copper (#225), brittle cleavage along a (111) sheet of S solutes occupying Cu lattice sites, 9.04 S per nm² or 1 per 2 primitive cells of the plane, neutral cell, cut between atomic planes 2.06 Å apart by RPBE on rescaled r2SCAN geometries (remark: not checked against measurements) → change in work of separation per S solute atom vs. the undoped crystal, without surface relaxation -1.07 eV, σ_max of the rigid traction–separation curve (estimated at the r²SCAN peak position) 7.42 GPa, relative change in peak traction compared with the pure crystal, estimated at the r2SCAN peak opening -57.2 %